GaN(10-10), with one F on each top Ga and one H on each top N, surface Ga atom (bonded to 3 N, and to Cl of the adsorbate; 1.6 Å below the adsorbate-free surface's top heavy atom) beside reacted SiMe3Cl (split into C3H9FSi (with F from the slab, with no bond to the surface) and Cl (on Ga)), at a coverage of 1.01/nm² by r2SCAN+rVV10 (remark: other products may be lower) -> shortest Ga–N bond length 1.94 Å, longest Ga–N bond length 1.95 Å, d(Ga–Cl_ads) 2.16 Å